Simulation summary

formula, system, theory, remark, N↑ − N↓ in the atom's Voronoi cell [electrons]
Si-I, "v_Si–C_Si, charge +1, spin 1/2, about C3v symmetry, nucleus: Si with 4 Si at 2.35 to 2.36 Å, 5.55 Å from the atom with the most spin, mean of 3 alike", r2SCAN on HSE06 geometries, sensitive to the k-mesh, 0.013